Simulation summary

At the HSE06+D3(BJ) level, a nanosheet of titanium selenide TiSe2 [P6_3/mmc] (3 layers) shows a work function of 5.32 eV.

At the DFT-LDA level, a (010) film of VRh5 (about 11 Å thick, with Ir for the outermost Rh) shows a work function of 5.47 eV.

According to DFT (PBEsol), Sn substituting for As in a sheet of Co2AsTe2 (1 in 7) (remark: doubtful) has a work function of 4.64 eV.

At the DFT (PBEsol) level, an intermetallic Rh4Ni5(100) slab [I4/mmm] (11.6 Å film) shows a work function of 4.53 eV.